First-principles data

At the DFT-r2SCAN level, an O atom (bonded to 2 In and 1 Ga at 1.97 to 2.14 Å) in amorphous indium gallium oxide with an atomic In:Ga ratio of 2:1 (defect-free, melt-quenched sample 3) (remark: such values missed their lab check; a learned potential made the glass) shows a quadrupole coupling C_Q of ¹⁷O of 4.12 MHz and a field-gradient asymmetry η of 0.47. At the DFT-r2SCAN level, an O atom (bonded to 1 In, 2 Ga and 1 Zn; 2.90 Å from the defect) at an O vacancy holding one H (charge +1; as H on metal; the missing O was bonded to 1 In, 1 Ga and 1 Zn; nearest metals Ga at 1.9 Å, In at 2.2 Å, Zn at 2.2 Å, Ga at 3.4 Å and Ga at 3.6 Å) in amorphous phase of In-Ga-Zn-O with 1:4:1 cation stoichiometry (remark: such values missed their lab check; a learned potential made the glass) shows a quadrupole coupling C_Q of ¹⁷O of 3.75 MHz and a field-gradient asymmetry η of 0.66.